Calculated properties

compound & symmetry & system & functional & mean electron mass [m_e] \\
\hline
ordered Mg₀.₂₅Zn₀.₇₅O & Amm2 & (010) biaxial strain, ε = -1.2% & PBE+D3(BJ) & 0.23 \\